Simulation summary

## clean (0001) surface of ruthenium, reaction Ru(tmm)(CO)3 → Ru(tmm)(CO)2* + CO* (Ru(tmm)(CO)3 = tricarbonyl(trimethylenemethane)ruthenium) at a full inhibitor layer of butyltrihydroxysilane (bound by Si(nBu)(OH)3 → SiC4H11O3* + ½ H2; 5.1 per nm²), less one molecule per cell,, 1.57 nm² cell
r2SCAN+rVV10 results
remark: not checked against measurements; the reference layer relaxed to a lower form; the top may be a constrained point on the way into the layer
TS energy relative to separated reactants: 0.20 eV
inhibitor-induced shift in transition-state energy (inhibited minus uninhibited surface, each at its best site): 4.14 eV

## bare W(110), reaction Hf(NMe2)4 → Hf(NMe2)3* + NMe2* (Hf(NMe2)4 = tetrakis(dimethylamido)hafnium) at a full inhibitor layer of aniline (bound by aniline → C6H6N* + ½ H2; 2.7 per nm²), less one molecule per cell,, 1.48 nm² cell
r2SCAN+rVV10 results
remark: not checked against measurements; from a constrained structure, not a true saddle
TS energy relative to separated reactants: 0.22 eV
activation barrier from the adsorbed state: 1.30 eV
inhibitor-induced shift in transition-state energy (inhibited minus uninhibited surface, each at its best site): 3.80 eV

## amorphous WO3 with an OH density of 4.1 nm⁻², as a model of native W oxide, reaction O-H* + Ru(EtCp)2 → O-Ru(EtCp)* + EtCpH (Ru(EtCp)2 = bis(ethylcyclopentadienyl)ruthenium) at a full inhibitor layer of 3-hexyne (bound by hexyne + H* → C6H11*; 2.7 per nm²), less one molecule per cell,, 1.46 nm² cell
optB88-vdW//r2SCAN+rVV10 results
remark: not checked against measurements; from a constrained structure, not a true saddle; one patch of a glass that a learned potential made
TS energy relative to separated reactants: 0.77 eV
activation barrier from the adsorbed state: 2.02 eV
inhibitor-induced shift in transition-state energy (inhibited minus uninhibited surface, each at its best site): 1.15 eV

## amorphous SiO2 with 4.1 OH per nm², reaction O-[C10H23Si]* + MoCl5 → O-MoCl4* + [C10H23Si]Cl at a full inhibitor layer of (dimethylamino)dimethyl(octyl)silane (bound by SiMe2(nOct)(NMe2) + H* → SiC10H23* + C2H7N; 2.8 per nm²), less one molecule per cell,, 1.45 nm² cell
r2SCAN+rVV10 results
remark: not checked against measurements; one patch of a glass that a learned potential made; the reference layer relaxed to a lower form; the slab has a lower form
TS energy relative to separated reactants: 2.19 eV
activation barrier from the adsorbed state: 2.85 eV
E(adsorbed products) − E(separated reactants): 0.75 eV
ΔE_rxn (separated reactants → separated products): 0.63 eV

## amorphous HfO2 with 6.7 OH per nm², reaction O-H* + HfCpCl3 → O-HfCl3* + CpH (HfCpCl3 = trichloro(cyclopentadienyl)hafnium) at a full inhibitor layer of acetic acid (bound by AcOH + OH* → C2H3O2* + H2O; 6.7 per nm²), less one molecule per cell,, 1.19 nm² cell
rev-vdW-DF2//r2SCAN+rVV10 results
remark: not checked against measurements; a lower path may exist; a surface atom is drawn up, over an unknown barrier; an unconfirmed saddle; one patch of a glass that a learned potential made; the top may be a constrained point on the way into the layer
TS energy relative to separated reactants: 0.88 eV
activation barrier from the adsorbed state: 1.83 eV
inhibitor-induced shift in transition-state energy (inhibited minus uninhibited surface, each at its best site): 1.78 eV

## bare TiN(100) surface, reaction Mo(CO)6 → Mo(CO)5* + CO* at a full inhibitor layer of benzenethiol (bound by PhSH → C6H5S* + ½ H2; 2.8 per nm²), 1.78 nm² cell
rev-vdW-DF2//r2SCAN+rVV10 results
remark: not checked against measurements; from a constrained structure, not a true saddle; the inhibitors move aside, over an unknown barrier
TS energy relative to separated reactants: 1.08 eV
inhibitor-induced shift in transition-state energy (inhibited minus uninhibited surface, each at its best site): 1.65 eV

## a-Al2O3 with an OH site density of 7.2 sites/nm², reaction [C6H6N]* + WOCl4 → Cl* + [C6H6N]WOCl3 at a full inhibitor layer of aniline (bound by aniline + OH* → C6H6N* + H2O; 4.5 per nm²), less one molecule per cell,, 1.11 nm² cell
rev-vdW-DF2//r2SCAN+rVV10 results
remark: not checked against measurements; from a constrained structure, not a true saddle; one patch of a glass that a learned potential made; the slab has a lower form
TS energy relative to separated reactants: 0.44 eV
activation barrier from the adsorbed state: 1.03 eV

## amorphous Si3N4 surface with 4.3 NH2 nm⁻² and 4.3 NH nm⁻², reaction Ru(tmm)(CO)3 → Ru(tmm)(CO)2* + CO (Ru(tmm)(CO)3 = tricarbonyl(trimethylenemethane)ruthenium) at a full inhibitor layer of octylphosphonic acid (bound by OctPO3H2 + NH2* → PC8H18O3* + NH3; 4.3 per nm²), less one molecule per cell,, 1.16 nm² cell
r2SCAN+rVV10 results
remark: not checked against measurements; a lower path may exist; a structure isn't fully relaxed; energies may be too low, as the slab itself rearranged; from a constrained structure, not a true saddle; its edge-sharing tetrahedra may be unusually reactive; one patch of a glass that a learned potential made; the reference layer relaxed to a lower form; the slab has a lower form
TS energy relative to separated reactants: 6.14 eV
activation barrier from the adsorbed state: 6.84 eV
inhibitor-induced shift in transition-state energy (inhibited minus uninhibited surface, each at its best site): 5.22 eV